First-principles data

According to HSE06-D3(BJ)//r2SCAN+rVV10 with a ωB97M-V cluster correction, the etch step (*O)SiF3 + HF(g) → *OH + SiF4(g) (HF breaking the last Si-O back bond, with a neighbouring group of the surface as the proton's relay; once the site has reacted with 2 HF) on α-quartz SiO2(10-10) at 7.6 vicinal silanol groups/nm² (1.31 nm² cell) (remark: r2SCAN+rVV10 missed its lab check on barriers; a higher saddle may lie on the way; other bonds change too; the saddle covers only a later part of the step) has an intrinsic activation barrier (referenced to the adsorbed reactants) of 0.81 eV and a transition-state energy relative to the separated reactants of 0.24 eV.